Simulation summary

## α-cristobalite SiO₂(101) surface with 4.9 single silanol groups per nm², band of the skeletal bend at C bonded to three C and Ru (mixed with the C-C stretch of CH3 bonded to C; the highest in wavenumber of 4 such; one mode per cell) at the reacting site after the step O-H* + Ru(EtCp)(dmpd) → O-Ru(dmpd)* + EtCpH (dmpd = 2,4-dimethylpentadienyl), 1.6 nm² cell
r2SCAN+rVV10 results
remark: not checked against measurements; the product may have lower forms
absolute IR intensity A per cell (E-field perpendicular to the surface): 2.6 km/mol

## Si(111), with one OH on each top Si atom, band of the O-H stretch of weakly hydrogen-bonded OH bonded to Si (one mode per cell) at the reacting site after the step O-H* + HfCl4 → O-HfCl3* + HCl, 1.2 nm² cell
GGA-PBEsol results
remark: not checked against measurements; an idealized termination; the product may have lower forms; rough, from few k-points
absolute IR intensity A per cell (E ∥ surface, both directions summed): 620 km/mol